Simulation summary

formula & space group & system & theory & result \\
\hline
MgZn4STe4 & I-4m2 & uniaxially strained by +1.5% along [110] & r2SCAN & mean electron effective mass 0.15 m_e \\
RbKCl2F12 & R-3 & +2% biaxial strain in the (11-20) plane & HSE06 & volume 16.0 Å³/atom \\
Zr4RuSi4 & C2/m & sheared by +2.4% between the [010] and [001] axes & PET-OMat-S (machine-learned potential) & energy relative to the unstrained cell 4.110 meV/atom; shear stress 3.167 GPa \\
CaSn2Bi2 & R-3m & - & PBEsol & elastic constant C33 47.44 GPa; elastic constant C44 32.92 GPa; Poisson's ratio (Hill average) 0.258; longitudinal speed of sound in a polycrystal 3.087 km/s; transverse speed of sound in a polycrystal 1.762 km/s; elastic Debye temperature 184.7 K \\